{"formula": "Ru(0001) surface with a 1/4 ML p(2×2) oxygen adlayer in hcp hollow sites", "case": "Cl atom (in Cl3MoO; bonded to Mo, and to Ru of the surface; one of 2 alike) of reacted MoOCl4 (split into Cl3MoO (on O and Ru) and Cl (on Ru)), θ = 0.99 nm⁻²", "xc": "RPBE ΔSCF on r2SCAN+rVV10 geometries", "remark": "not checked against measurements; other products may be lower", "Cl 2p3/2 binding energy shift relative to Cl bonded to Mo in gas-phase MoOCl4 (work function of the adsorbate-free surface added) [eV]": -2.31}
{"formula": "amorphous phase of In-Ga-Zn-O with 2:1:1 cation stoichiometry", "case": "O atom (bonded to 2 Ga and 2 Zn; 3.39 Å from the defect) at interstitial H (charge -1; as a hydroxyl; nearest metals Ga at 2.4 Å, Ga at 2.7 Å, In at 2.7 Å, Ga at 2.8 Å and Ga at 3.1 Å)", "xc": "LAK on r2SCAN geometries", "remark": "such values missed their lab check; a learned potential made the glass; the structure isn't a minimum in HSE06; it may ionize in a larger cell; metals trap two of the electrons, and in HSE06 such forms are almost never as stable as charge +1; the sign means little, as η is near 1", "nuclear quadrupole coupling constant C_Q of ¹⁷O [MHz]": -2.28}
{"formula": "the reaction AlCl* → Al* + Cl* on Rh(111)", "xc": "harmonic transition-state theory on RPBE//rev-vdW-DF2", "base-10 logarithm of the forward reaction rate constant in s⁻¹ at 200 °C": -2.2, "base-10 logarithm of the forward reaction rate constant in s⁻¹ at 300 °C": 0.3, "base-10 logarithm of the forward reaction rate constant in s⁻¹ at 400 °C": 2.1, "log10 of the reverse rate constant in s⁻¹ at 300 °C, per site at unit coverages": 10.1, "common logarithm of the reaction probability per molecule striking the surface from the gas at 300 °C": 0.0}
{"formula": "aqueous cleavage of the B-O bond of B(OH)2-OSi(OH)3 (a cluster model of borosilicate glass) by NH2OH (by its O)", "case": "microsolvated by 3 extra waters, 1 mol/L etchant, associative route, not the most favorable path found", "xc": "r2SCAN-D4/SMD//B3LYP-D4", "remark": "this method missed its lab check", "Gibbs energy of activation at 25 °C taken as the largest increase from the reactants or any preceding minimum [kJ/mol]": 48.3}
{"formula": "aqueous cleavage of the Si-Si bond of SiH2(OH)-SiH2BH3⁻ (a cluster model of boron-doped silicon) by water", "case": "extra explicit H2O: 3, medium: pure water, path: associative, not the lowest found", "xc": "r2SCAN-D4/SMD//B3LYP-D4", "remark": "this method missed its lab check", "Gibbs energy of activation at 25 °C taken as the largest increase from the reactants or any preceding minimum [kJ/mol]": 163.3}
{"formula": "transition state for the gas-phase ligand-exchange reaction SiH2Cl2 + SiH2I2 → SiHCl2I + SiH3I", "case": "along the singlet reaction coordinate", "xc": "ωB97X-D3(BJ)", "bond-forming Si···H distance [Å]": 1.62, "Mayer bond order of the forming Si-H bond": 0.43}
{"formula": "Pd3Be", "sg": "Cmcm", "case": "r2SCAN structure, axes a < c < b", "xc": "PBEsol", "G/A (ballistic) across (111) [×10¹⁵ S/m²]": 0.697}
{"formula": "a free-standing (001) film of 6 cation layers cut from monoclinic (P21/c) HfO2", "case": "in-plane lattice relaxed, with areas as cut, bare", "xc": "r2SCAN+rVV10", "remark": "not checked against measurements", "surface energy (mean of both faces) [J/m²]": 1.82, "excess energy over the monoclinic bulk crystal (space group P21/c) [meV per cation]": 498.9, "absolute difference in E_vac between the top and bottom surfaces [eV]": 0.00}
{"formula": "neutral Si atom interacting with a neutral Nb atom in vacuum", "case": "lowest-energy spin-unrestricted solution found", "xc": "scalar-relativistic r2SCAN", "expectation value of the S² operator with the atoms 1.1 Å apart": 3.76, "expectation value of the S² operator with the atoms 1.2 Å apart": 3.76, "expectation value of the S² operator with the atoms 1.3 Å apart": 3.76, "expectation value of the S² operator with the atoms 1.4 Å apart": 3.76, "expectation value of the S² operator with the atoms 1.5 Å apart": 3.77, "expectation value of the S² operator with the atoms 1.6 Å apart": 3.77}
{"formula": "single Ta atom on S-deficient freestanding monolayer 1T-ZrS2, one S atom removed from the top surface", "case": "binding site reached from above the sheet", "xc": "r2SCAN+rVV10", "Ta Bader charge [e]": 0.53, "Hirshfeld magnetic moment of Ta [μ_B]": 0.58, "net spin moment [μ_B]": 1, "distance of closest approach between Ta and S atoms [Å]": 2.36, "distance of closest approach between Ta and Zr atoms [Å]": 2.90}
{"formula": "Al5Mo", "sg": "R-3c", "case": "exactly stoichiometric", "xc": "r2SCAN + transition-state theory with r2SCAN vibrations", "remark": "this method missed its lab check on diffusion in compounds; a lower path may exist", "activation energy for net-transport (non-tracer) diffusion of whole formula units along the c axis at 300 °C [eV]": 5.48, "log10[Df.u. (cm² s⁻¹)] for net mass transport, not tracer diffusion, at 100 °C, ∥ c": -71.3, "log10[Df.u. (cm² s⁻¹)] for net mass transport, not tracer diffusion, at 300 °C, ∥ c": -45.5, "log10[Df.u. (cm² s⁻¹)] for net mass transport, not tracer diffusion, at 400 °C, ∥ c": -38.4, "pre-exponential factor of the net-transport (non-tracer) diffusion coefficient of whole formula units along the c axis [cm²/s]": 500, "pressure-derived activation volume Va of the formula-unit mass-transport diffusivity (non-tracer), along [001] [atomic volumes]": 0.44}
{"formula": "α-quartz silicon(IV) oxide", "sg": "P3221", "case": "F_O-Sn_Si pair, q = +1", "xc": "r2SCAN", "Bader atomic charge at a single O site (distance to defect centre: 3.5 Å) [e]": -1.56, "Bader atomic charge at a single O site (distance to defect centre: 3.7 Å) [e]": -1.61, "2-atom average of the O net atomic charge (Bader) at 4.1 Å from the defect center [e]": -1.61, "Bader atomic charge at a single O site (distance to defect centre: 4.2 Å) [e]": -1.61, "Bader atomic charge at a single Si site (distance to defect centre: 4.5 Å) [e]": 3.22, "Bader atomic charge at a single Si site (distance to defect centre: 4.6 Å) [e]": 3.22}
{"formula": "gaseous AlH(NEtMe)", "case": "name: (ethylmethylamido)hydridoaluminium", "xc": "binary-encounter-Bethe (BEB) theory on Hartree-Fock orbitals with an ωB97M-V threshold", "remark": "not checked against measurements", "total ionisation cross section σ_ion for 50 eV electrons [Å²]": 13.5, "total ionisation cross section σ_ion for 70 eV electrons [Å²]": 14.0, "total ionisation cross section σ_ion for 100 eV electrons [Å²]": 13.4, "total ionisation cross section σ_ion for 200 eV electrons [Å²]": 10.4, "total ionisation cross section σ_ion for 500 eV electrons [Å²]": 5.99, "total ionisation cross section σ_ion for 1000 eV electrons [Å²]": 3.60}
{"formula": "clean Ir(111) surface", "case": "C atom (in C14H17Ru; bonded to 3 H and C; 3.3 Å above the adsorbate-free surface's top heavy atom) of reacted Ru(EtCp)2 (split into C14H17Ru (on Ir) and H (on Ir)), θ = 0.98 nm⁻²", "xc": "r2SCAN+rVV10", "remark": "other products may be lower", "length of the shortest carbon–hydrogen bond [Å]": 1.09, "longest C–H bond length [Å]": 1.10, "carbon–carbon bond length [Å]": 1.52}
{"formula": "the reactant complex of the gas-phase ligand exchange NbF5 + AlH(CH3)2 → NbHF4 + Al(CH3)2F", "case": "singlet", "xc": "ωB97X-D3(BJ)", "r(Al–F) for the bond made in the reaction [Å]": 1.79, "aluminum-fluorine bond order from Mayer analysis for the bond that the reaction forms": 0.60}
{"formula": "bare Mo(110)", "case": "reaction HfCl4 → HfCl3* + Cl* at a full inhibitor layer of (dimethylamino)trimethylsilane (bound by SiMe3(NMe2) → SiC5H14N* + ½ H2; 2.0 per nm²), less one molecule per cell,, 1.54 nm² cell, gas at 10 Pa", "xc": "transition-state theory on optB88-vdW//r2SCAN+rVV10", "remark": "not checked against measurements; the product can fall back, so it assumes a further step that takes 1 s; with estimated vibrations", "log10 of the net turnover frequency in s⁻¹ at 150 °C, neglecting competing reactions": -0.7, "log10 of the net turnover frequency in s⁻¹ at 250 °C, neglecting competing reactions": -0.6, "log10 of the net turnover frequency in s⁻¹ at 350 °C, neglecting competing reactions": -0.5}